crystal  symmetry  functional  result
La₂CoCu  P2₁/m  r²SCAN  shear modulus G 12.7 GPa; Young's modulus 34.8 GPa; negative ratio of transverse to axial strain 0.36; D_calc 7.01 g/cm^3; bulk modulus 42.1 GPa; universal anisotropy index (5G_V/G_R + K_V/K_R − 6) 1.2
Li2AlF6  P42/mnm  r²SCAN  net magnetic moment μ 0.1 μ_B/atom
W₂AlSi₃  P4mm  r²SCAN  bare conduction-electron plasma energy E_p 3.56 eV; lowest unscreened intraband plasma energy over electric-field directions 2.31 eV; solar absorptance at zero transmittance 57 %; daylight transmittance of a 10 nm film 32 %; interband ε_2 averaged over 800–2500 nm 12
RaCoF₆  P-1  r²SCAN+U  Co-site μ_spin magnitude (incl. SOC) 0.90 Bohr magnetons
Sc₄Ir₇Ge₆  Im-3m  r²SCAN  plasma frequency 2.58 eV; √⟨v_F²⟩ 3.23 ×10⁵ m/s; interconnect figure of merit ρλ 25.4 ×10⁻¹⁶ Ω m²
Zr₅O₂N  C2/c  r²SCAN  number of 4d electrons per zirconium atom in filled states 2.8; mean energy of the filled zirconium 4d states measured from the Fermi level -2.24 eV; number of 2p electrons per oxygen atom in filled states 4.9; mean energy of the filled oxygen 2p states measured from the Fermi level -6.96 eV; number of 2p electrons per nitrogen atom in filled states 4.1; mean energy of the filled nitrogen 2p states measured from the Fermi level -4.94 eV
Ca₂La₃  R-3m  r²SCAN  reflectance at 450 nm 65 %; reflectance at 550 nm 65 %; reflectance at 633 nm 67 %; reflectance at 650 nm 67 %
K₆SBr₂Cl₂  C2/m  r²SCAN+rVV10  average Bader volume of K 22.4 Å^3; average Bader volume of S 47.0 Å^3; average Bader volume of Br 48.7 Å^3; average Bader volume of Cl 39.8 Å^3
Na₃Cd₂NpS₆  C2/m  r²SCAN  E above hull 47 meV/atom; cohesive energy E_c 3.55 eV per atom; D_calc 4.64 g/cm^3; ΔH_f (incl. SOC) -1.270 eV per atom
Zn₂(O₂)(SeO₄)₂  P2₁/c  r²SCAN  elastic stiffness C44 11.6 GPa; elastic stiffness C55 9.5 GPa; elastic stiffness C66 12.1 GPa; elastic stiffness C15 0.3 GPa; elastic stiffness C25 -0.1 GPa; elastic stiffness C35 9.1 GPa
Ca₃Co₈B₆  Fmmm  r²SCAN  number of 3d electrons per cobalt atom in filled states 7.9; mean energy of the filled cobalt 3d states measured from the Fermi level -1.93 eV; number of 2p electrons per boron atom in filled states 2.7; mean energy of the filled boron 2p states measured from the Fermi level -3.66 eV
AuF  P21/m  r²SCAN+rVV10  abs. cross section per particle volume (small sphere in water, 400–700 nm) 10 μm²/μm³; abs. cross section per particle volume (small sphere in water, 700–1350 nm) 2.5 μm²/μm³